Computed values

Crystal & Symmetry & Case & Method & Remark & Result \\
\hline
MgHgZnTe3 & Cm & - & HSE06 & - & computed band gap 1.64 eV \\
Ni2CuIn4 & I4/mmm & - & HSE06 & doubtful & density of states within about 0.2 eV of the Fermi level 0.253 states/eV per atom \\
B20 RuGe & - & uniaxial strain ε = -1% along [110] & SevenNet-0 (machine-learned potential) & - & volume 14.7 Å³ per atom \\
mercury magnesium zinc sulfide Hg2MgZn3S6 & Cm & [001]–[010] shear strain: +4.5% & PET-OMat-S (machine-learned potential) & - & energy relative to the unstrained cell 3.091 meV/atom; shear stress 0.961 GPa \\